According to r2SCAN on HSE06 geometries, the F interstitial complexed with vanadium at the Si position in 4H-SiC (4H polytype, charge -1, spin 1/2, on the hexagonal site of Si, about Cs symmetry, nucleus: C with 3 Si at 1.83 to 1.90 Å and 1 V at 2.03 Å, 2.03 Å from the atom with the most spin, mean of 3 alike) has a site spin magnetisation (Voronoi-cell integration) of -0.023 electrons. According to DD-PBE0 on HSE06 geometries, the Zr_Hf-Sc_Hf complex in monoclinic HfO2 [P2_1/c] (charge +1, spin 1, about C1 symmetry, nucleus: Sc with 7 O at 2.11 to 2.21 Å, part of the defect, 2.16 Å from the atom with the most spin) has a site spin magnetisation (Voronoi-cell integration) of -0.015 electrons.